Computed values

compound; space group; method; E_form [eV/atom]
monoclinic Ru4TeSe7; Pm; r2SCAN+rVV10; -0.49
orthorhombic ZrTa2C2; Immm; r2SCAN meta-GGA; -0.77